First-principles data

| compound | system | functional | remark | result |
|---|---|---|---|---|
| gaseous ReO2(NMe2) | name: (dimethylamido)dioxorhenium | ωB97X-D3(BJ) | - | center-to-ligand Re-O separation 1.689 Å; Re–N separation 1.876 Å; angle N-Re-O 120 degrees; angle O-Re-O 120 degrees |
| gaseous ReOCl | name: chlorooxorhenium | ωB97X-D3(BJ) | - | Re–O separation 1.657 Å; Re–Cl separation 2.219 Å; angle Cl-Re-O 134 degrees |
| gaseous Re(OH)⁺ | sextet, cation of: hydroxorhenium | ωB97X-D3(BJ) | - | Re–O separation 1.835 Å |
| gaseous ReOCl2 | name: dichlorooxorhenium | ωB97X-D3(BJ) | - | Re–O separation 1.642 Å; center-to-ligand Re-Cl separation 2.214 Å; angle Cl-Re-Cl 122 degrees; angle Cl-Re-O 119 degrees |
| gaseous Re(O)Me | name: methyloxorhenium | ωB97X-D3(BJ) | - | Re–O separation 1.662 Å; Re–C separation 2.055 Å; angle C-Re-O 123 degrees |
| gaseous ReO(NMe2)⁺ | quartet, cation of: (dimethylamido)oxorhenium | ωB97X-D3(BJ) | - | Re–O separation 1.663 Å; Re–N separation 1.844 Å; angle N-Re-O 130 degrees |
| gaseous ReO3Et | - | PBE0-D3(BJ) | - | Re-O bond length (central atom to ligand) 1.692 Å; Re-C bond length (central atom to ligand) 2.073 Å; intrinsic atomic orbital charge on the central Re 1.96 e; Bader partial charge on the Re centre 2.68 e |
| gaseous ReO2(NH2)⁻ | doublet, anion of: amidodioxorhenium | ωB97X-D3(BJ) | - | center-to-ligand Re-O separation 1.724 Å; Re–N separation 1.971 Å; angle N-Re-O 118 degrees; angle O-Re-O 124 degrees |
| gaseous ReOF2⁻ | triplet, anion of: difluorooxorhenium | ωB97X-D3(BJ) | a ground state's spin is unsure | Re–O separation 1.706 Å; center-to-ligand Re-F separation 1.946 Å; angle F-Re-F 82 degrees; angle F-Re-O 139 degrees |
| gaseous ReO⁺ | quintet, cation of: rhenium monoxide | ωB97X-D3(BJ) | a ground state's spin is unsure | Re–O separation 1.664 Å |
| gaseous ReOCl3 | name: trichlorooxorhenium | ωB97X-D3(BJ) | - | Re–O separation 1.663 Å; center-to-ligand Re-Cl separation 2.239 Å; angle Cl-Re-Cl 104 degrees; angle Cl-Re-O 115 degrees |